formula, space group, case, theory, remark, 200 K lattice thermal conductivity [W m-1 K-1], 400 K lattice thermal conductivity [W m-1 K-1], 600 K lattice thermal conductivity [W m-1 K-1]
BN, No. 216, "tungsten interstitial defect, neutral defects at 1e20 cm⁻³", HSE06 (partly with r2SCAN force constants) + T-matrix and Boltzmann transport, "the same calculation in r2SCAN missed its lab check; from a small supercell, whose images affect the defect strongly", 203, 152, 149
monoclinic HfO2, No. 14, "copper interstitial defect, q = +1, defect density 1×10²⁰ cm⁻³, without phonon-carrier scattering, orientational average", HSE06 (partly with r2SCAN force constants) + T-matrix and Boltzmann transport, "the same calculation in r2SCAN missed its lab check on dopants that give free carriers; the defect's scattering is probably a little low; the host's anharmonic force constants fit less well than usual; rough, as an atom is too loosely held to be harmonic", 16.9, 8.51, 5.90
MgO, Fm-3m, "interstitial Cu, charge +2, 1 unpaired electron, no free-carrier scattering, 1e20 defects/cm³", HSE06 (partly with r2SCAN force constants) + T-matrix and Boltzmann transport, "the same calculation in r2SCAN missed its lab check on dopants that give free carriers; the defect's scattering is probably a little low; leaves out scattering by the defect's spin or reorientation; may not be converged in the phonon mesh; rough, as an atom is too loosely held to be harmonic", 34.1, 23.5, 17.0
zinc-blende InAs, F-43m, "interstitial Mg, charge +2, no free-carrier scattering, 1e20 defects/cm³", r2SCAN + T-matrix and Boltzmann transport, this method missed its lab check on dopants that give free carriers; the defect's scattering is probably a little low; the host's gap nearly or wholly closes in this functional, 24.7, 12.7, 8.24
ZnTe, F-43m, "O on Te's site, neutral, O relaxed off the site, 1e20 defects/cm³", r2SCAN + T-matrix and Boltzmann transport, this method missed its lab check, 10.4, 6.56, 4.75
zinc-blende GaSb, F-43m, "Na on Ga's site, charge -2, Na relaxed off the site, like an interstitial beside a vacancy, no free-carrier scattering, 1e20 defects/cm³", PBEsol (partly with r2SCAN force constants) + T-matrix and Boltzmann transport, "the same calculation in r2SCAN missed its lab check on dopants that give free carriers; the defect's scattering is probably a little low; from a small supercell, whose images affect the defect strongly; the host's gap nearly or wholly closes in this functional", 12.7, 7.81, 5.71